Computed values

ZnGa2ZrN4 [I-4]; PBEsol; static dielectric constant 12.5